Computed values

At the harmonic transition-state theory on rev-vdW-DF2 level, the reaction Ru(CH3)Cp(CO)2* → RuCp(CO)2* + CH3* on Ru(0001) precovered with 10.1 H per nm² (A = 1.59 nm²) (remark: this method missed its lab check on clean surfaces' barriers; the search may have missed a lower arrangement of the layer; may be too fast, as any rise to the separated fragments isn't counted) shows a log10 of the forward rate coefficient in s⁻¹ at 200 °C of 8.4, a log10 of the forward rate coefficient in s⁻¹ at 300 °C of 9.3, a log10 of the forward rate coefficient in s⁻¹ at 400 °C of 9.9 and a log₁₀ of the reaction probability per gas-surface collision at 300 °C, without blocking by the layer of 0.0. According to harmonic transition-state theory on optB88-vdW//rev-vdW-DF2, the reaction Ir(EtCp)(cod)* → Ir(cyclo[CCH2CH2CHCHCH2CH2CH])(EtCp)* + H* on Ir(111) precovered with 3.7 CO per nm² (1.61 nm² cell, cod: 1,5-cyclooctadiene) (remark: the same calculation in rev-vdW-DF2 missed its lab check on clean surfaces' barriers; may be too fast, as any rise to the separated fragments isn't counted) has a log10 of the forward rate coefficient in s⁻¹ at 200 °C of 7.6, a log10 of the forward rate coefficient in s⁻¹ at 300 °C of 8.5 and a log10 of the forward rate coefficient in s⁻¹ at 400 °C of 9.2. At the harmonic transition-state theory on r2SCAN+rVV10//rev-vdW-DF2 level, the reaction MoCp(NO)* → Mo(Cp)* + NO* on Mo(111) (remark: the same calculation in rev-vdW-DF2 missed its lab check on barriers; only an estimate, as no saddle converged) shows a log10 of the forward rate coefficient in s⁻¹ at 200 °C of 9.0, a log10 of the forward rate coefficient in s⁻¹ at 300 °C of 9.6 and a log10 of the forward rate coefficient in s⁻¹ at 400 °C of 9.9. According to harmonic transition-state theory on RPBE//rev-vdW-DF2, the reaction CoH(PF3)4* → Co(PF3)4* + H* on Si-terminated CoSi2(111) precovered with 8.1 H per nm² (A = 1.49 nm²) (remark: the layer has a lower arrangement that the search missed; may be too fast, as any rise to the separated fragments isn't counted; the reactant is unbound in this method, so this means little) has a log10 of the forward rate coefficient in s⁻¹ at 200 °C of 7.3, a log10 of the forward rate coefficient in s⁻¹ at 300 °C of 8.3 and a log10 of the forward rate coefficient in s⁻¹ at 400 °C of 9.0. At the harmonic transition-state theory on optB88-vdW//rev-vdW-DF2 level, the reaction Si2H6* → SiH3SiH2* + H* on Si-terminated tetragonal WSi2(112) precovered with 4.8 CH3 per nm² (A = 1.24 nm²) (remark: the same calculation in rev-vdW-DF2 missed its lab check on clean surfaces' barriers) shows a log10 of the forward rate coefficient in s⁻¹ at 200 °C of 2.7, a log10 of the forward rate coefficient in s⁻¹ at 300 °C of 4.1, a log10 of the forward rate coefficient in s⁻¹ at 400 °C of 5.1 and a log₁₀ of the reaction probability per gas-surface collision at 300 °C, without blocking by the layer of -8.4. At the harmonic transition-state theory on rev-vdW-DF2 level, the reaction Cu(Me-amd)* → Cu(CH3NC(CH3)NCH2)* + H* on Al-terminated θ-CuAl2(001) precovered with 15.7 Al per nm² (1.46 nm² cell, Me-amd: N,N'-dimethylacetamidinate) (remark: this method missed its lab check on clean surfaces' barriers; the surface itself rearranges; an adsorbed state may be short-lived; no saddle was found on the path; may be too fast, as any rise to the separated fragments isn't counted) shows a log10 of the forward rate coefficient in s⁻¹ at 200 °C of -1.3, a log10 of the forward rate coefficient in s⁻¹ at 300 °C of 1.3 and a log10 of the forward rate coefficient in s⁻¹ at 400 °C of 3.1. According to harmonic transition-state theory on optB88-vdW//rev-vdW-DF2, the reaction cyclo[CCCHCHCH]* → CHCHCHCC* on Hf/N-terminated HfN(100) (remark: the same calculation in rev-vdW-DF2 missed its lab check on barriers; the saddle has no imaginary mode on a rigid slab; the barrier may be too low, as DFT didn't follow the whole path) has a log10 of the forward rate coefficient in s⁻¹ at 200 °C of 2.3, a log10 of the forward rate coefficient in s⁻¹ at 300 °C of 4.3, a log10 of the forward rate coefficient in s⁻¹ at 400 °C of 5.7 and a log10 of the reverse rate constant in s⁻¹ at 300 °C of 6.3. According to harmonic transition-state theory on RPBE//rev-vdW-DF2, dissociation of adsorbed AlHF into AlF* and H* on Al-terminated Ni2Al3(10-11) has a log10 of the forward rate coefficient in s⁻¹ at 200 °C of 8.9, a log10 of the forward rate coefficient in s⁻¹ at 300 °C of 9.6, a log10 of the forward rate coefficient in s⁻¹ at 400 °C of 10.1 and a common logarithm of the rate constant of the back reaction in s⁻¹ per site, at 300 °C and unit coverages of 7.0.